Simulation summary

Crystal & Symmetry & Method & Result \\
\hline
monoclinic CsKS2SeTi & C2/m, #12 & HSE & calculated band gap 2.24 eV \\
hexagonal intermetallic SrIr3Zn2 & P6/mmm, #191 & r²SCAN & net moment 0.14 μB per atom \\
hexagonal K3O13Si2Ta3 & P-62m, #189 & r²SCAN & mean Bader charge (K) 0.87 e; mean Bader charge (Ta) 3.10 e; mean Bader charge (Si) 3.33 e; mean Bader charge (O) -1.43 e \\
orthorhombic yttrium indium carbide Y7In3C2 & Cmmm, #65 & r²SCAN & interband ε2 (0.5 eV) 16; interband ε2 (0.75 eV) 14; interband ε2 (1 eV) 16; interband ε2 (1.25 eV) 18; interband ε2 (1.5 eV) 19; interband ε2 (2 eV) 21 \\
tetragonal intermetallic HfPdCu & P4/nmm, #129 & r²SCAN & mean interband ε2 from 800 to 2500 nm 17 \\
triclinic C26H18Cl6N2O2 & P-1, #2 & r²SCAN+rVV10 & energy of formation -0.10 eV per atom \\
rhombohedral strontium rhodium boride Sr2Rh5B2 & R-3m, #166 & r²SCAN & unscreened plasma energy of free electrons 3.60 eV; least unscreened plasma energy over polarisations 3.19 eV; lowest plasmon 9.92 eV; plasmonic quality −ε1/ε2 at 633 nm 0.28; sunlight absorbed by an opaque piece 40 %; daylight through a 10 nm film 35 % \\
tetragonal thallium cadmium iron chloride Tl2CdFeCl6 & P4mm, #99 & r²SCAN+U+rVV10 & nearest neighbours (Fe–Cl) 2.45 Å; nearest neighbours (Cd–Cl) 2.50 Å; nearest neighbours (Tl–Cl) 3.49 Å \\
tetragonal intermetallic MgAu5Ga & P4/mmm, #123 & r²SCAN & unscreened plasma energy of free electrons 7.97 eV; least unscreened plasma energy over polarisations 7.25 eV; plasmonic quality −ε1/ε2 at 633 nm 2.0; sunlight absorbed by an opaque piece 19 %; daylight through a 10 nm film 40 %; width of hyperbolic range 0.00 eV \\
orthorhombic intermetallic YIn5 & Cmmm, #65 & r²SCAN & reflectance (450 nm) 76 %; reflectance (550 nm) 77 %; reflectance (633 nm) 76 %; reflectance (650 nm) 76 % \\
Rh3Ga4 & R-3m & r²SCAN & unscreened plasma energy of free electrons 5.33 eV; least unscreened plasma energy over polarisations 4.21 eV; lowest plasmon 18.95 eV; plasmonic quality −ε1/ε2 at 633 nm 0.22; sunlight absorbed by an opaque piece 41 %; daylight through a 10 nm film 28 % \\
VMn2Co & P4/mmm & r²SCAN & plasma frequency 3.93 eV; rms Fermi velocity 3.71 ×10⁵ m/s; resistivity times mean free path 13.0 ×10⁻¹⁶ Ω m²; lowest plasma frequency 3.79 eV; highest plasma frequency 4.00 eV; resistivity times mean free path along best axis 12.2 ×10⁻¹⁶ Ω m² \\
monoclinic palladium indium antimonide Pd8In2Sb & C2/m, #12 & r²SCAN & states at the Fermi level 0.42 per eV per atom \\
monoclinic AgAs2MnO7 & C2, #5 & r²SCAN+U & gap slope with pressure 65.8 meV/GPa; calculated gap slope with log volume -6.30 eV; calculated least direct gap slope with log volume -5.76 eV; log moment slope with log volume 0.79; hydrostatic bulk modulus 95.7 GPa \\
monoclinic intermetallic Ni3Pt2Al4 & C2/m, #12 & r²SCAN & bulk modulus 188 GPa \\
cubic nickel platinum selenide Ni5PtSe8 & F-43m, #216 & r²SCAN & plasma frequency 3.24 eV; rms Fermi velocity 3.97 ×10⁵ m/s; resistivity times mean free path 20.7 ×10⁻¹⁶ Ω m²; spin polarisation of current 23 % \\